Simulation summary

Ti at the Σ13 (31-40)[0001] symmetric tilt grain boundary in hcp Ru, one solute atom per 0.83 nm² / RPBE (remark: the same calculation in r2SCAN missed its lab check) / segregation energy from a substitutional site in bulk Ru (negative if bound) (most stable site) -0.79 eV